Calculated properties

At the r2SCAN level, ThBeSi (space group No. 194) shows an average volume per atom of 19 Å3/atom.
According to r2SCAN, Bi2Cu3PdO7 (space group No. 10) has an average volume per atom of 13 Å3/atom.
At the r²SCAN+rVV10 level, Ag2HgGeTeSe3 (space group No. 8) shows an average volume per atom of 27 Å3/atom.
At the r2SCAN level, ScNb2MoC3H (space group No. 156) shows an average volume per atom of 11 Å3/atom.